Calculated properties

Task: estimate the GGA-PBEsol result for a (100) film of TlCu3Se2 (about 14 Å thick).
Answer: a-axis lattice constant 3.857 Å, cell length b 8.499 Å, nearest-neighbor distance averaged over all atoms 2.528 Å and distance between the outermost atomic planes 12.29 Å

Q: What does rVV10 give for titanium on the vanadium site (Ti_V) in VTe2H (space group R3m, #160) (substituted fraction x = 1/13) (remark: doubtful)?
A: The substitution energy E_sub is -0.8 eV.

Q: What does DFT-LDA give for Ge substituting for Ga in Ag2Ga2S3Te (space group C2) (1 in 8) (remark: doubtful: it includes the strain energy of another functional's geometry)?
A: The substitution energy E_sub is 1.6 eV.

Q: What does PET-OMat-S (machine-learned potential) give for Cu4MnTe4 (space group I-42m)?
A: The modulus of rigidity (Hill average) is 16.05 GPa, the Hill Young's modulus E_H is 43.62 GPa, the elastic stiffness constant C11 is 64.52 GPa, the elastic stiffness constant C12 is 43.48 GPa, the elastic stiffness constant C13 is 43.94 GPa and the elastic stiffness constant C33 is 71.58 GPa.

Q: What does WC give for a (110)-oriented surface of Mg-Y-Au compound MgYAu2 (space group P4/mmm, #123) (9.6 Å thick film) (remark: doubtful: it includes the strain energy of another functional's geometry)?
A: The E_surf is 1.0 J/m2.

Q: What does HSE give for the Sc-Hf-Zn compound ScHf2Zn3 (space group P4/mmm, #123)?
A: The computed band gap E_g is 0.0 eV.

Q: What does r²SCAN give for aluminum indium gallium phosphide (AlInGa3P5) (space group Cm, #8)?
A: The m_h* (harmonic average over directions) is 0.252 m₀ and the excess enthalpy over a mechanical mixture of Imm2 In2Ga3P5 and Imm2 Al2Ga3P5 is 2.254 meV atom⁻¹.

Q: What does MACE-MPA-0 (machine-learned potential) give for a (001)-oriented surface of Au-Ag-Zn compound Au3Ag2Zn2 (space group C2/m, #12) (18.9 Å thick film)?
A: The E_surf is 0.9 J/m2.